Calculations on Au2 S3 Sn1 in Cc with r²SCAN yield a lattice constant a of 7.430 angstrom, a b-axis length of 15.53 angstrom and a cell length c of 6.328 angstrom.
Calculations on a sheet of Hf3ZrSe5S3 with PBE yield an EA of 5.16 eV.